Calculations on the aqueous cleavage of the Si-O bond of Si(OH)2F-OSi(OH)3 (a cluster model of SiO2) by two HF (3 further explicit waters, etchant at 1 mol/L, its parts already together, associative path) with ωB97M-V/C-PCM//B3LYP-D4 (remark: this method missed its lab check; the change with temperature is unreliable) yield a log10 of the Eyring rate per bond in s⁻¹ (80 °C, 1 mol/L of preassociated etchant) of 3.5.
With r²SCAN-D4/SMD//B3LYP-D4, we obtain for the cleavage of the Ti–O bond by NH3 in water for the Ti(OH)3-OTi(OH)3 cluster model of TiO2 (3 further explicit waters, etchant at 1 mol/L, a path on which the metal first binds the new group) (remark: this method missed its lab check; the change with temperature is unreliable; the metal has fewer neighbors than in many solids, so may react far more easily than its film; the metal may hold too few waters; ωB97M-V's barriers on metals are below measured ones; forms with a further bridge, which can be much lower, were left out) a log10 of the Eyring rate per bond in s⁻¹ (80 °C, 1 mol/L of etchant) of 3.8.
With LC-ωPBE-D3(BJ)/SMD//B3LYP-D4, we obtain for the aqueous cleavage of the Si-O bond of SiF3-OSiF3 (a cluster model of SiO2) by water (3 further explicit waters, in pure water, associative path) (remark: this method missed its lab check; the change with temperature is unreliable) a log10 of the Eyring rate per bond in s⁻¹ (80 °C, in pure water) of 7.8 and a log10 of the Eyring rate per bond in s⁻¹ (160 °C, in pure water) of 7.4.
With r²SCAN-D4/SMD//B3LYP-D4, we obtain for the breaking of the Si–N bond by an aqueous F⁻ ion in a Si(OSiH3)2(OH)-NHSiH3 cluster representing silicon oxynitride (3 further explicit waters, etchant at 1 mol/L, associative path) (remark: this method missed its lab check; the change with temperature is unreliable; ωB97M-V's Si-N barriers are far below those from measured etch rates) a log10 of the Eyring rate per bond in s⁻¹ (80 °C, 1 mol/L of etchant) of 3.5.